DFT results

Calculations on the (11-20) face of Sc4RhInGa2 intermetallic (R-3m) (11.8 Å film) with r²SCAN yield a surface energy of 1.12 J/m2.

With HISS, we obtain for the (110) surface of BaScAuS3 (Cmcm) (11.3 Å film) (remark: doubtful: it includes the strain energy of another functional's geometry) a surface energy of 0.41 J/m2.